Calculated properties

DFT (r2SCAN) gives BaFeAm2S5 (space group I4/mcm) a magnetisation of 0.45 T and a spin polarisation at Fermi level of 100 %.
r2SCAN+U gives Cr₄OF₁₁ (space group C2, no. 5) a magnetisation of 0.70 T.
DFT (r2SCAN) predicts that TiCoRhPt (space group Pmmm) has a magnetisation of 0.35 T and a spin polarisation at Fermi level of -61 %.
DFT (r2SCAN) predicts that V₁₂Si₃P (space group Pmmm, no. 47) has a magnetisation of 0.10 T and a spin polarisation at Fermi level of -28 %.
DFT (r2SCAN) gives PtCo₄Zr (space group F4̄3m, no. 216) a magnetisation of 1.00 T and a spin polarisation at Fermi level of -60 %.
DFT (r2SCAN) predicts that PtNi₄V (space group P2₁/m, no. 11) has a magnetisation of 0.22 T and a spin polarisation at Fermi level of -32 %.
DFT (r2SCAN) gives Ga₂CoLa₄ (space group P2₁/m, no. 11) a magnetisation of 0.031 T and a spin polarisation at Fermi level of 22 %.
DFT (r2SCAN) gives LaCs₂F₆ (space group P6̄2m, no. 189) a magnetisation of 0.065 T and a spin polarisation at Fermi level of -100 %.
r2SCAN+U+rVV10 gives C₁₂H₂₀Ca₂CuN₆O₂₂ (space group P1̄, no. 2) a magnetisation of 0.020 T.
DFT (r2SCAN) gives NiVBaP₂ (space group I4̄m2, no. 119) a magnetisation of 0.12 T and a spin polarisation at Fermi level of 52 %.
r2SCAN+U predicts that Mn₇O₁₂ (space group Im3̄, no. 204) has a magnetisation of 1.53 T and a spin polarisation at Fermi level of 100 %.
r2SCAN+U predicts that NpVF6 (space group Fm-3m) has a magnetisation of 0.46 T.
DFT (r2SCAN) predicts that Mn2Pt6B (space group Fm-3m) has a magnetisation of 0.86 T and a spin polarisation at Fermi level of -1 %.
r2SCAN+rVV10 predicts that C36H28CuN2O2 (space group P-1) has a magnetisation of 0.018 T.
r2SCAN+rVV10 gives Pu₂TlLiTe₄ (space group Cm, no. 8) a magnetisation of 0.22 T.
DFT (r2SCAN) predicts that Pt₈Ni₂V (space group C2/m, no. 12) has a magnetisation of 0.14 T and a spin polarisation at Fermi level of -38 %.
DFT (r2SCAN) gives Hf2CrPt (space group P4/mmm) a magnetisation of 0.12 T and a spin polarisation at Fermi level of -50 %.
r2SCAN+U gives TaVP₃O₁₂ (space group R3c, no. 161) a magnetisation of 0.051 T.
DFT (r2SCAN) gives Gd3Al4AmO12 (space group Pm) a magnetisation of 0.056 T.
r2SCAN+U gives CuMgCoF6 (space group C2/c) a magnetisation of 0.23 T.
DFT (r2SCAN) predicts that RhMo₂Ti₅ (space group Pbam, no. 55) has a magnetisation of 0.10 T and a spin polarisation at Fermi level of 32 %.
DFT (r2SCAN) predicts that Sn₆Fe₄Y (space group I4̄2m, no. 121) has a magnetisation of 0.48 T and a spin polarisation at Fermi level of 4 %.
r2SCAN+rVV10 gives CeLa₃Na₄Se₈ (space group R3̄m, no. 166) a magnetisation of 0.026 T.
r2SCAN+rVV10 gives Nb₄AuTe₈ (space group R3̄m, no. 166) a magnetisation of 0.037 T and a spin polarisation at Fermi level of -2 %.